Simulation summary

Crystal & Symmetry & Theory & Remark & Energy of mixing from K2CdThTe4 and K2CdThS4 in the P2/m structure [meV/atom] \\
\hline
K$_2$CdThTe$_2$S$_2$ & P2/m, no. 10 & rev-vdW-DF2 & doubtful: it includes the strain energy of another functional's geometry & -7.212 \\